Simulation summary

Calculations on a surface Co atom (bonded to 9 Co, and to O and Mo of the adsorbate; 0.1 Å below the adsorbate-free surface's top heavy atom) beside the adsorbed product of the step MoO2Cl* → MoO2* + Cl* (earlier: MoO2Cl2 dissociates at its bond to Cl) on Co(0001) (clean surface) (at a coverage of 1.19/nm²) with PBEsol ΔSCF on r2SCAN+rVV10 geometries (remark: its lab check passed, but had no case like this; its calibration, in a metal, may not carry over; the product may have lower forms; about the mean of a spin-split line) yield a core-level Co 2p3/2 binding energy (from the Fermi level, calibrated to one measured line) of 778.26 eV.